Calculated properties

PBEsol on HSE06 geometries predicts that a Bi_Si center in β-silicon nitride (charge 0, spin 1/2, about Cs symmetry, nucleus: N with 2 Si at 1.70 Å and 1 Bi at 2.09 Å, 3.32 Å from the atom with the most spin) (remark: this charge is never the stable one) has a ¹⁴N Fermi contact hyperfine constant of 32.2 MHz, a nitrogen-14 anisotropic hyperfine parameter (A∥ − a)/2 of 4.61 MHz, a ¹⁴N NQCC of -2.44 MHz and a Voronoi spin population of the atom of 0.089 electrons.

DD-PBE0 on HSE06 geometries predicts that Hf on Al's site next to O on N's site in wurtzite AlN in P63mc (charge +1, spin 1/2, about C1 symmetry, nucleus: N with 4 Al at 1.88 to 1.89 Å, 3.55 Å from the atom with the most spin) has a ¹⁴N Fermi contact hyperfine constant of 29.0 MHz, a nitrogen-14 anisotropic hyperfine parameter (A∥ − a)/2 of 2.44 MHz, a ¹⁴N NQCC of 0.20 MHz and a Voronoi spin population of the atom of 0.061 electrons.

HSE06 predicts that a Sn_Ga-V_N pair in gallium nitride (charge +1, spin 1/2, about C1 symmetry, nucleus: N with 3 Ga at 1.95 Å and 1 Sn at 2.10 Å, 5.05 Å from the atom with the most spin) has a ¹⁴N Fermi contact hyperfine constant of 24.1 MHz, a nitrogen-14 anisotropic hyperfine parameter (A∥ − a)/2 of 2.25 MHz, a ¹⁴N NQCC of 0.68 MHz, an asymmetry parameter of the electric-field-gradient (EFG) tensor of 0.49, a Voronoi spin population of the atom of 0.049 electrons and a l = 0 projected spin population in the atom's PAW sphere of 0.008 electrons.

DD-PBE0 on HSE06 geometries predicts that a Ni_Si center in sinoite (disilicon dinitride oxide) (charge -2, spin 1, about C1 symmetry, nucleus: N with 2 Si at 1.65 Å and 1 Ni at 1.95 Å, 1.95 Å from the atom with the most spin, mean of 2 alike) has a ¹⁴N Fermi contact hyperfine constant of 10.7 MHz, a nitrogen-14 anisotropic hyperfine parameter (A∥ − a)/2 of 1.48 MHz, a ¹⁴N NQCC of -1.45 MHz and a Voronoi spin population of the atom of 0.049 electrons.

DD-PBE0 on HSE06 geometries gives a B_N-Mg_B pair in hexagonal boron nitride (at the measured lattice, charge 0, spin 1/2, about C1 symmetry, nucleus: N with 3 B at 1.45 Å, 3.09 Å from the atom with the most spin) a ¹⁴N Fermi contact hyperfine constant of 3.86 MHz, a nitrogen-14 anisotropic hyperfine parameter (A∥ − a)/2 of 1.12 MHz, a ¹⁴N NQCC of -0.08 MHz and a Voronoi spin population of the atom of 0.021 electrons.